With optB88-vdW, we obtain for Pd2AuAgSn [P3m1] a ΔH_f of -0.2 eV atom⁻¹. With r2SCAN+rVV10, we obtain for h-BN (at 4 GPa) an a of 2.495 Å, a length of lattice vector c of 6.040 Å, a ρ of 2.532 g/cm^3, a mean nearest-neighbour distance of 1.440 Å, a min. N–1NN distance of 1.440 Å and a maximum distance from N to its first-shell neighbors of 1.440 Å. In experiments on BN (hexagonal (h-BN), P63/mmc) at ambient pressure, the density is 2.18 g/cm³. In experiments on BN (hexagonal, graphite-like, P63/mmc) at ambient pressure, a = 2.504, c = 6.674 Å. Calculations on Mo2PtRh [P4/mmm] with PET-MAD-S 1.6 (machine-learned potential) yield an elastic constant C44 of 167.5 GPa, a VRH Poisson's ratio of 0.272, a polycrystalline longitudinal sound velocity of 5.572 km/s, a S-wave velocity of the polycrystalline material of 3.117 km/s and an elastic Debye temperature θ_D of 420.9 K. With r2SCAN+SOC, we obtain for WMo3 [Cmmm] a N(E) within ~0.2 eV of E_F of 0.531 states/eV per atom and a mean carrier speed at the Fermi energy of 7.422 10⁵ m/s.